First-principles data

1. Ca₃Mo₂O₇ (calcium molybdenum oxide) (Cc), (100) surface plane: r2SCAN+U adsorption energy of atomic hydrogen on a surface anion -0.24 eV
2. HfTaN₃ (hafnium tantalum nitride) (Pnma), (100) surface plane: DFT-r2SCAN surface energy σ 1.26 J/m²
3. ZnAg₂SiS₄ (Pc): the study of doping limits (r2SCAN+rVV10, against HSE06's band edges) n-type doping limit below the conduction band minimum 1.24 eV, p-type Fermi level limit above Ev 0.33 eV
4. Mg₃MoO₆ (magnesium molybdenum oxide) (R3̄): r2SCAN+rVV10 conduction-band effective mass 3.33 m₀
5. Ti15MoS32 (R-3m), no spin: r2SCANh calculated density 3.26 g cm⁻³
6. MgSiAsP (110) (I2₁2₁2₁): DFT-r2SCAN surface energy σ 0.81 J/m²
7. intermetallic Mn₆Fe₇ (R3̄m): DFT-r2SCAN modulus of rigidity 83 GPa, Young's modulus (Y) 202 GPa
8. K₃InAs₂ (potassium indium arsenide) (Ibam): r2SCAN+rVV10 compression modulus 19 GPa
9. Zr₃GaN (zirconium gallium nitride) (Cmcm): DFT-r2SCAN modulus of rigidity 97 GPa, Young's modulus (Y) 241 GPa
10. ilmenite-type ZnGeO3 (R-3), element: O, face: (0 1 2): DFT-r2SCAN surface V_O formation energy 2.97 eV
11. Tm₂Rh₃Ge₅ (thulium rhodium germanide) (C2/c): DFT-r2SCAN (remark: 4f moments left out) net spin moment 0.00 μB per atom
12. V₃BO₆ (Pnma): r2SCAN+U net spin moment 0.60 μB per atom